## surface reaction Al(CH3)2Cl* → Al(CH3)2* + Cl* over Al-terminated RuAl(100) with a preadsorbed cyclopentadienyl density of 3.1 per nm², 1.61 nm² of surface per periodic cell
r2SCAN+rVV10//rev-vdW-DF2 results
remark: the same calculation in rev-vdW-DF2 missed its lab check on clean surfaces' barriers; the barrier may be far too high, as the top wasn't joined to the reactant; any barrier to entering the layer is left out; no saddle, as the path falls straight to the products
apparent barrier along the proposed path, referenced to the gas-phase reactant: -0.48 eV

## single Pt adatom at a close-packed step of Al(100)
transition-state theory on r2SCAN+rVV10 results
remark: this method missed its lab check on barriers; the prefactor is assumed, and may be tenfold off
rate constant k(25 °C) per path for descent of the step by the exchange mechanism: 4.5e+06 s⁻¹
rate constant k(100 °C) per path for descent of the step by the exchange mechanism: 6.8e+07 s⁻¹
rate constant k(250 °C) per path for descent of the step by the exchange mechanism: 1.5e+09 s⁻¹
rate constant k(400 °C) per path for descent of the step by the exchange mechanism: 8.2e+09 s⁻¹